Calculated properties

1. ScTi$_{3}$ [Cmcm]: PBEsol heat of formation 0.05 eV per atom
2. Ca2GaInNP [Imm2, #44]: AM05 (remark: doubtful: it includes the strain energy of another functional's geometry) heat of formation -0.66 eV per atom
3. Sc$_{3}$GaO [Cmcm]: HSE06 (remark: doubtful: it includes the strain energy of another functional's geometry) heat of formation -1.60 eV per atom
4. Cu$_{4}$CdHgSn$_{2}$Te$_{8}$ [Amm2]: PET-MAD-S 1.6+D3(BJ) (machine-learned potential) heat of formation -0.21 eV per atom
5. Pd$_{3}$Au$_{3}$Ag$_{3}$In$_{5}$Sn [R3]: r2SCAN+SOC (remark: doubtful: it includes the strain energy of another functional's geometry) heat of formation -0.23 eV per atom
6. WMoS$_{2}$Te$_{2}$ [Pm], 2D form, 1 ML: HSE06 (remark: doubtful: it includes the strain energy of another functional's geometry) heat of formation -0.56 eV per atom
7. ordered CuTe$_{0.5}$Se$_{1.5}$ [Cc]: r2SCAN+SOC (remark: doubtful: it includes the strain energy of another functional's geometry) heat of formation -0.08 eV per atom
8. K2HgSnTe4 [I-42m]: MACE-MPA-0 (machine-learned potential) heat of formation -0.59 eV per atom
9. Hf$_{3}$S$_{2}$Se$_{2}$Te$_{2}$ [C2]: PET-MAD-S 1.6+D3(BJ) (machine-learned potential) heat of formation -1.48 eV per atom
10. ordered Al$_{2}$Te$_{2.5}$S$_{0.5}$ [Cm]: PBEsol heat of formation -0.48 eV per atom
11. Pb$_{5}$Se$_{5}$S [C2/m]: MS-PBEl (remark: doubtful: it includes the strain energy of another functional's geometry) heat of formation -0.32 eV per atom
12. Ag2SbS3 [Imm2]: r2SCAN heat of formation -0.19 eV per atom
13. Ga7Al3 [C2/m]: r2SCAN+D4 heat of formation 0.11 eV per atom
14. Ag$_{3}$Te [I4/mmm]: r2SCAN heat of formation 0.03 eV per atom
15. GaAl$_{7}$Sb$_{2}$As$_{6}$ [Pmm2]: r2SCAN heat of formation -0.48 eV per atom
16. ZrNb3Ta2Au4 [Amm2]: PBEsol heat of formation -0.23 eV per atom